Compound, System, Functional, Remark, Result
the reaction SiCl2N(CH3)2* → SiClN(CH3)2* + Cl* on Si-terminated C49-TiSi2(021) (axes a < c < b), -, harmonic transition-state theory on optB88-vdW//rev-vdW-DF2, "the same calculation in rev-vdW-DF2 missed its lab check on barriers; the barrier may be too low, as DFT didn't follow the whole path", "log10 of the forward rate constant in s⁻¹ (200 °C) 10.7; log10 of the forward rate constant in s⁻¹ (300 °C) 11.0; log10 of the forward rate constant in s⁻¹ (400 °C) 11.2; log10 of the backward rate constant in s⁻¹ (300 °C, per site at unit coverages) 6.0"
reaction MoF₆* + Al* → MoF₅* + AlF* on the Mo(110) surface, -, harmonic transition-state theory on r2SCAN+rVV10//rev-vdW-DF2, "the same calculation in rev-vdW-DF2 missed its lab check on barriers; an adsorbed state has a lower form, perhaps behind a barrier; the barrier may be too low, as DFT didn't follow the whole path", "log10 of the forward rate constant in s⁻¹ (200 °C, per site at unit coverages) 9.9; log10 of the forward rate constant in s⁻¹ (300 °C, per site at unit coverages) 10.4; log10 of the forward rate constant in s⁻¹ (400 °C, per site at unit coverages) 10.8"
SiHCl(ads) → SiCl(ads) + H(ads) on Ni-terminated δ-Ni₂Si(100) (axes b < a < c), -, harmonic transition-state theory on RPBE//rev-vdW-DF2, -, "log10 of the forward rate constant in s⁻¹ (200 °C) 11.4; log10 of the forward rate constant in s⁻¹ (300 °C) 11.8; log10 of the forward rate constant in s⁻¹ (400 °C) 12.0; log10 of the backward rate constant in s⁻¹ (300 °C, per site at unit coverages) 10.2"
reaction Ru(tmm)* → Ru* + tmm* on Ru/Si-terminated CsCl-type RuSi(110), tmm: trimethylenemethane, harmonic transition-state theory on rev-vdW-DF2, this method missed its lab check on barriers, "log10 of the forward rate constant in s⁻¹ (200 °C) -6.3; log10 of the forward rate constant in s⁻¹ (300 °C) -3.0; log10 of the forward rate constant in s⁻¹ (400 °C) -0.7; log10 of the backward rate constant in s⁻¹ (300 °C, per site at unit coverages) 4.5"
SiClN(CH₃)₂* → SiN(CH₃)₂* + Cl* on Ni/Si-terminated NiSi(111), -, harmonic transition-state theory on optB88-vdW//rev-vdW-DF2, the same calculation in rev-vdW-DF2 missed its lab check on barriers; the surface itself rearranges, log10 of the forward rate constant in s⁻¹ (200 °C) 5.3; log10 of the forward rate constant in s⁻¹ (300 °C) 6.6; log10 of the forward rate constant in s⁻¹ (400 °C) 7.6
reaction Ta((CH3)3CN)(NH2)* → Ta((CH3)3CN)(NH)* + H* on N-terminated ε-TaN(10-11), -, harmonic transition-state theory on r2SCAN+rVV10//rev-vdW-DF2, "the same calculation in rev-vdW-DF2 missed its lab check on barriers; the barrier may be too low, as DFT didn't follow the whole path", "log10 of the forward rate constant in s⁻¹ (200 °C) 1.1; log10 of the forward rate constant in s⁻¹ (300 °C) 3.2; log10 of the forward rate constant in s⁻¹ (400 °C) 4.7; log10 of the backward rate constant in s⁻¹ (300 °C, per site at unit coverages) -3.6"
decomposition of surface-bound IrI₃ to surface-bound IrI₂ and iodine adatom on Ir(111), -, harmonic transition-state theory on rev-vdW-DF2, this method missed its lab check on barriers, "log10 of the forward rate constant in s⁻¹ (200 °C) 10.1; log10 of the forward rate constant in s⁻¹ (300 °C) 10.5; log10 of the forward rate constant in s⁻¹ (400 °C) 10.8; log10 of the backward rate constant in s⁻¹ (300 °C, per site at unit coverages) 10.1"
Mo(NH₃)(PF₃)* dissociation to Mo(NH₂)(PF₃)* and H* on the Mo/N termination of β-Mo₂N(001), -, harmonic transition-state theory on optB88-vdW//rev-vdW-DF2, the same calculation in rev-vdW-DF2 missed its lab check on barriers, "log10 of the forward rate constant in s⁻¹ (200 °C) 6.1; log10 of the forward rate constant in s⁻¹ (300 °C) 7.2; log10 of the forward rate constant in s⁻¹ (400 °C) 7.9; log10 of the backward rate constant in s⁻¹ (300 °C, per site at unit coverages) -1.7"
CH₂CCH* dissociation into CH₂C* and CH* on Co(0001), -, harmonic transition-state theory on r2SCAN+rVV10//rev-vdW-DF2, the same calculation in rev-vdW-DF2 missed its lab check on barriers, "log10 of the forward rate constant in s⁻¹ (200 °C) -1.0; log10 of the forward rate constant in s⁻¹ (300 °C) 1.5; log10 of the forward rate constant in s⁻¹ (400 °C) 3.2; log10 of the backward rate constant in s⁻¹ (300 °C, per site at unit coverages) 7.9"
reaction RuCl₄* + Si* → RuCl₃* + SiCl* on the Ru(0001) surface, -, harmonic transition-state theory on rev-vdW-DF2, "this method missed its lab check on barriers; close to its periodic image, so may depend on the cell's size", "log10 of the forward rate constant in s⁻¹ (200 °C, per site at unit coverages) 4.0; log10 of the forward rate constant in s⁻¹ (300 °C, per site at unit coverages) 5.7; log10 of the forward rate constant in s⁻¹ (400 °C, per site at unit coverages) 6.9; log10 of the backward rate constant in s⁻¹ (300 °C, per site at unit coverages) 6.5"
the reaction C2* → 2 C* on Si-terminated tetragonal MoSi2(112), -, harmonic transition-state theory on optB88-vdW//rev-vdW-DF2, the same calculation in rev-vdW-DF2 missed its lab check on barriers; the surface itself rearranges; a much lower path may exist, "log10 of the forward rate constant in s⁻¹ (200 °C) -7.4; log10 of the forward rate constant in s⁻¹ (300 °C) -3.8; log10 of the forward rate constant in s⁻¹ (400 °C) -1.3; log10 of the backward rate constant in s⁻¹ (300 °C, per site at unit coverages) 0.0"
the reaction RhCp(CO)2* → Rh(CO)2* + (Cp)* on Rh(111) precovered with 3.8 NH per nm², 1.57 nm² cell, harmonic transition-state theory on optB88-vdW//rev-vdW-DF2, "the same calculation in rev-vdW-DF2 missed its lab check on clean surfaces' barriers; DFT didn't follow the whole path; may be too fast, as any rise to the separated fragments isn't counted", "log10 of the forward rate constant in s⁻¹ (200 °C) 7.6; log10 of the forward rate constant in s⁻¹ (300 °C) 8.4; log10 of the forward rate constant in s⁻¹ (400 °C) 9.1; log10 of the reaction probability per collision from the gas (300 °C, if the layer doesn't block it) 0.0"
AlH(CH₃)₂Cl* + RhCl₂* -> Al(CH₃)₂Cl* + RhHCl₂* on Al/Rh-terminated RhAl (110), -, harmonic transition-state theory on RPBE//rev-vdW-DF2, "a bond is so stretched that an adsorbate may be little more than its pieces; close to its periodic image, so may depend on the cell's size; only an estimate, as no saddle converged; further bonds break past the saddle", "log10 of the forward rate constant in s⁻¹ (200 °C, per site at unit coverages) 3.1; log10 of the forward rate constant in s⁻¹ (300 °C, per site at unit coverages) 4.8; log10 of the forward rate constant in s⁻¹ (400 °C, per site at unit coverages) 6.1"
decomposition of surface-bound BI₂ to surface-bound BI and iodine adatom on Cu(111), -, harmonic transition-state theory on r2SCAN+rVV10//rev-vdW-DF2, "the same calculation in rev-vdW-DF2 missed its lab check on barriers; no saddle, as the path falls straight to the products", "log10 of the forward rate constant in s⁻¹ (200 °C) 12.0; log10 of the forward rate constant in s⁻¹ (300 °C) 12.0; log10 of the forward rate constant in s⁻¹ (400 °C) 12.1; log10 of the backward rate constant in s⁻¹ (300 °C, per site at unit coverages) 5.9"
the reaction Al(N(CH3)2)2(iPr-amd)* → Al(N(CH3)2)(iPr-amd)* + N(CH3)2* on Al-terminated θ-CuAl2(001), "iPr-amd: N,N'-diisopropylacetamidinate", harmonic transition-state theory on rev-vdW-DF2, this method missed its lab check on barriers, "log10 of the forward rate constant in s⁻¹ (200 °C) 6.1; log10 of the forward rate constant in s⁻¹ (300 °C) 7.3; log10 of the forward rate constant in s⁻¹ (400 °C) 8.2; log10 of the backward rate constant in s⁻¹ (300 °C, per site at unit coverages) 4.1; log10 of the reaction probability per collision from the gas (300 °C) 0.0"
surface decomposition of PH₃* to PH₂* + H* on the Si termination of CoSi₂(111), -, harmonic transition-state theory on optB88-vdW//rev-vdW-DF2, the same calculation in rev-vdW-DF2 missed its lab check on barriers, "log10 of the forward rate constant in s⁻¹ (200 °C) 4.1; log10 of the forward rate constant in s⁻¹ (300 °C) 5.6; log10 of the forward rate constant in s⁻¹ (400 °C) 6.8; log10 of the backward rate constant in s⁻¹ (300 °C, per site at unit coverages) 4.1; log10 of the reaction probability per collision from the gas (300 °C) -1.5"
reaction CH₂CC* + O* → CHCC* + OH* on the W(110) surface, -, harmonic transition-state theory on rev-vdW-DF2, this method missed its lab check on barriers, "log10 of the forward rate constant in s⁻¹ (200 °C, per site at unit coverages) -4.1; log10 of the forward rate constant in s⁻¹ (300 °C, per site at unit coverages) -1.2; log10 of the forward rate constant in s⁻¹ (400 °C, per site at unit coverages) 0.9; log10 of the backward rate constant in s⁻¹ (300 °C, per site at unit coverages) 7.3"
surface reaction AlCl(ads) + H(ads) → Al(ads) + HCl(ads) on Al/Ir-terminated IrAl(110), -, harmonic transition-state theory on RPBE//rev-vdW-DF2, -, "log10 of the forward rate constant in s⁻¹ (200 °C, per site at unit coverages) -13.4; log10 of the forward rate constant in s⁻¹ (300 °C, per site at unit coverages) -8.8; log10 of the forward rate constant in s⁻¹ (400 °C, per site at unit coverages) -5.6; log10 of the backward rate constant in s⁻¹ (300 °C, per site at unit coverages) 12.4"
Al* + RuF₅* → AlF* + RuF₄* on Al-terminated RuAl(100), -, harmonic transition-state theory on rev-vdW-DF2, "this method missed its lab check on barriers; the saddle is only one stage's, and another may be higher; DFT didn't follow the whole path", "log10 of the forward rate constant in s⁻¹ (200 °C, per site at unit coverages) 9.3; log10 of the forward rate constant in s⁻¹ (300 °C, per site at unit coverages) 9.9; log10 of the forward rate constant in s⁻¹ (400 °C, per site at unit coverages) 10.3; log10 of the backward rate constant in s⁻¹ (300 °C, per site at unit coverages) -7.0"